DFT results

Within rev-vdW-DF2, NbCl5 on clean Rh(111) (associative (non-dissociative) adsorption at 1.01 nm⁻²) (remark: at best metastable, as a reacted form is lower in r2SCAN+rVV10) is found to have a shortest bond from adsorbate Nb to surface Rh of 2.44 angstrom.